Simulation summary

[transition-state theory on ωB97M-V//r2SCAN+rVV10] methylated amorphous SiO2 with 2.8 Si-CH3/nm² and 1.4 OH/nm² (model of SiOCH), reaction O-H* + HfCp2Me2 → O-Hf(C5H5)Me2* + CpH (HfCp2Me2 = bis(cyclopentadienyl)dimethylhafnium), surface cell area 1.45 nm², p = 10 Pa (remark: r2SCAN+rVV10 missed its lab check on sticking probabilities; one patch of a glass that a learned potential made; the slab may have a lower form; with estimated vibrations): log10(k/s⁻¹) from the adsorbed state at 250 °C = -1.0
[transition-state theory on ωB97M-V//r2SCAN+rVV10] amorphous Si3N4 with 4.3 NH2 and 4.3 NH per nm², carrying the product of Mo(CO)6 → Mo(CO)5* + CO, reaction Mo(CO)5* + H2 → Mo(CO)4(H2)* + CO, surface cell area 1.16 nm², p = 10 Pa (remark: not checked against measurements; its edge-sharing tetrahedra may be unusually reactive; one patch of a glass that a learned potential made; the ligand could probably leave far faster unaided; the slab has a lower form): log10(k/s⁻¹) from the adsorbed state at 250 °C = 2.0
[transition-state theory on HSE06-D3(BJ)//r2SCAN+rVV10] OH-terminated amorphous HfO2 (6.7 OH nm⁻²), reaction O-H* + HfCp(NMe2)3 → O-Hf(C5H5)(NMe2)2* + HNMe2 (HfCp(NMe2)3 = (cyclopentadienyl)tris(dimethylamido)hafnium) at a full inhibitor layer of butyltrihydroxysilane (bound by Si(nBu)(OH)3 + OH* → SiC4H11O3* + H2O; 4.2 per nm²), less one molecule per cell,, surface cell area 1.19 nm², p = 10 Pa (remark: not checked against measurements; a lower path may exist; from a constrained structure, not a true saddle; one patch of a glass that a learned potential made; the reference layer relaxed to a lower form; with estimated vibrations): log10(k/s⁻¹) from the adsorbed state at 250 °C = -36.9
[transition-state theory on optB88-vdW//r2SCAN+rVV10] OH-terminated amorphous Al2O3 (7.2 OH nm⁻²), reaction O-H* + AlMe2(OiPr) → O-AlMe2* + iPrOH (AlMe2(OiPr) = isopropoxodimethylaluminium) at a full inhibitor layer of acetylacetone (enol) (bound by Hacac + OH* → C5H7O2* + H2O; 3.6 per nm²), surface cell area 1.11 nm², p = 10 Pa (remark: not checked against measurements; one patch of a glass that a learned potential made; the slab has a lower form; with estimated vibrations): log10(k/s⁻¹) from the adsorbed state at 250 °C = -7.4
[transition-state theory on rev-vdW-DF2//r2SCAN+rVV10] bare ruthenium(0001), reaction Hf(MeCp)2Me(OMe) → Hf(MeCp)2(OMe)* + Me* (Hf(MeCp)2Me(OMe) = methoxo(methyl)bis(methylcyclopentadienyl)hafnium) at a full inhibitor layer of butylphosphonic acid (bound by BuPO3H2 → PC4H10O3* + ½ H2; 5.7 per nm²), less one molecule per cell,, surface cell area 1.57 nm², p = 10 Pa (remark: not checked against measurements; a surface atom is drawn up, over an unknown barrier; from a constrained structure, not a true saddle; its electronic state is in doubt; the reference layer relaxed to a lower form; with estimated vibrations): log10(k/s⁻¹) from the adsorbed state at 250 °C = -65.0
[transition-state theory on rev-vdW-DF2//r2SCAN+rVV10] bare TiN(100) surface, reaction SiMe2(nBu)(NMe2) → SiMe2(nBu)* + NMe2* (SiMe2(nBu)(NMe2) = butyl(dimethylamino)dimethylsilane), surface cell area 1.16 nm², p = 10 Pa (remark: this method missed its lab check on sticking probabilities; crowded by its periodic images; with estimated vibrations): log10(k/s⁻¹) from the adsorbed state at 250 °C = 0.6
[transition-state theory on optB88-vdW//r2SCAN+rVV10] bare copper(111), reaction SiH3(nBu) → C4H11Si* + H* (by C-H scission; SiH3(nBu) = butylsilane), surface cell area 0.88 nm², p = 10 Pa (remark: r2SCAN+rVV10 missed its lab check on sticking probabilities; with estimated vibrations): log10(k/s⁻¹) from the adsorbed state at 250 °C = 0.5
[transition-state theory on rev-vdW-DF2//r2SCAN+rVV10] bare tungsten(110), reaction HfCl4 → HfCl3* + Cl* at a full inhibitor layer of (dimethylamino)dimethyl(octyl)silane (bound by SiMe2(nOct)(NMe2) → SiC11H26N* + CH3*; 1.3 per nm²), less one molecule per cell,, surface cell area 1.48 nm², p = 10 Pa (remark: not checked against measurements; with estimated vibrations): log10(k/s⁻¹) from the adsorbed state at 250 °C = 12.9